DFT results

| compound | space group | case | method | remark | formation energy [eV] |
|---|---|---|---|---|---|
| MoZr₃C₂N₂ | P1 | neutral antisite zirconium on the molybdenum sublattice, 32-atom cell, chemical potentials of the pure elements | SCAN+rVV10 | doubtful: it includes the strain energy of another functional's geometry | -3.1 |
| Al₆GaYN₈ | P4̄2m | neutral nitrogen monovacancy (next to 3 Al and 1 Y), 32-atom cell, chemical potentials of the pure elements | r2SCAN+D3(BJ) | - | 4.9 |